At the HSE06 hybrid DFT level, O3PbS2 (No. 61) shows a computed least direct gap of 4.81 eV, a computed band gap with spin-orbit coupling of 4.12 eV and a computed least direct gap with spin-orbit coupling of 4.12 eV.
At the HSE06 hybrid DFT level, Cl2IRb3 (No. 164) shows a computed least direct gap of 4.79 eV, a computed band gap with spin-orbit coupling of 4.46 eV and a computed least direct gap with spin-orbit coupling of 4.46 eV.
At the HSE06 hybrid DFT level, NdTeF (P4/nmm) (remark: 4f levels left out) shows a computed least direct gap of 1.13 eV, a computed band gap with spin-orbit coupling of 0.83 eV and a computed least direct gap with spin-orbit coupling of 0.83 eV.
According to HSE06 hybrid DFT, CsCuIF (P3m1) has a computed least direct gap of 3.01 eV, a computed band gap with spin-orbit coupling of 2.87 eV and a computed least direct gap with spin-orbit coupling of 2.87 eV.
According to HSE06 hybrid DFT, strontium platinum neptunium oxide (SrPtNpO6) (No. 163) has a computed least direct gap of 2.98 eV.
At the HSE06 hybrid DFT level, sodium platinum fluoride (NaPtF5) (No. 15) shows a computed least direct gap of 2.48 eV, a computed band gap with spin-orbit coupling of 2.56 eV and a computed least direct gap with spin-orbit coupling of 2.56 eV.
At the HSE06 hybrid DFT level, strontium samarium indium bromide (SrSmInBr6) (No. 163) (remark: 4f levels left out) shows a computed least direct gap of 3.90 eV.
According to HSE06 hybrid DFT, cesium beryllium antimonide (Cs4BeSb2) (No. 166) has a computed least direct gap of 1.92 eV, a computed band gap with spin-orbit coupling of 1.69 eV and a computed least direct gap with spin-orbit coupling of 1.75 eV.
At the HSE06 hybrid DFT level, indium selenide (In2Se3) (No. 164) shows a computed least direct gap of 1.16 eV and a computed band gap with spin-orbit coupling of 0.61 eV. In experiments on In2Se3 (phase not stated), the smallest direct gap is 1.42 eV (direct). In experiments on In2Se3 (α), the band gap is 1.2 eV.
At the HSE06 hybrid DFT level, cesium copper uranium sulfide (Cs2Cu2US4) (No. 12) shows a computed least direct gap of 1.97 eV.
According to HSE06 hybrid DFT, C12H32Br2NiO4S6 (No. 2) has a computed least direct gap of 3.58 eV.
According to HSE06 hybrid DFT, BaS2Se (No. 113) has a computed least direct gap of 2.25 eV and a computed band gap with spin-orbit coupling of 2.24 eV.